compound	space group	system	functional	remark	formation energy [eV per atom]	measured
Si₆Ge₃CSn₂	Cm	-	r2SCAN meta-GGA	-	0.3	-
TiPtSi2	Pmn21	-	DFT (PBE)	-	-0.6	-
ZrSeTe	P-3m1	-	DFT-LDA	-	-1.2	-
ordered PtGe₀.₂₅Si₀.₇₅	Pm	-	DFT (PBEsol)	doubtful: it includes the strain energy of another functional's geometry	-0.7	-
HfZr2Se6	P-31m	sheet, 1 layer	DFT-LDA	-	-1.3	-
ordered CrTa₀.₅Nb₀.₅Se₄	Pm	-	MS2	doubtful: it includes the strain energy of another functional's geometry	-0.7	-
K₂NO₈I	I-4m2	-	MACE-MPA-0 (machine-learned potential)	-	-0.7	-
gallium monoarsenide	-	-	SevenNet-l3i5 (machine-learned potential)	-	-0.3	formation enthalpy = -17 kcal/mol (298 K)